Computed values

## gaseous NCl
PBE0-D3(BJ) results
distance from the central N to the ligand Cl atom: 1.604 Å
IAO partial charge of the central N atom: -0.29 e
QTAIM atomic charge q(N) at the central atom: -0.20 e